Calculations on the recoil ejection of H from the surface of Si₀.₅Ge₀.₅(100) surface whose Si–Ge dimers bear OH at Si and H at Ge, zigzagging across the row (kick along the outward normal to the H atom, which has 1 H-Ge bond to the surface and lies 0.64 Å below the highest atom, 1.22 nm² cell at 0 K, one trajectory after a recoil of 3.315 eV) with r2SCAN molecular dynamics yield a force pulling the H atom back toward the surface at 2.26 fs of 2.58 eV/Å, a force pulling the H atom back toward the surface at 5.22 fs of 2.09 eV/Å, a force pulling the H atom back toward the surface at 9.55 fs of 0.72 eV/Å and a force pulling the H atom back toward the surface at 15.58 fs of 0.32 eV/Å.

Calculations on the recoil ejection of H from the surface of Si(110), with one H on each top Si atom, then modified (added H: 6.4 per nm²) (kick along the outward normal to the H atom, which has 1 H-Si bond to the surface and is outermost, 1.25 nm² cell at 0 K, one trajectory after a recoil of 4.058 eV) with r2SCAN molecular dynamics yield a force pulling the H atom back toward the surface at 2.03 fs of 3.07 eV/Å, a force pulling the H atom back toward the surface at 4.65 fs of 2.63 eV/Å, a force pulling the H atom back toward the surface at 8.53 fs of 0.91 eV/Å and a force pulling the H atom back toward the surface at 13.98 fs of 0.39 eV/Å.